Computed values

1. aqueous [Ga(OH)4]⁻, tetrahedral, singlet: ωB97M-V/SMD//B3LYP-D4 with no outer waters Ga–OH Wiberg bond index 0.64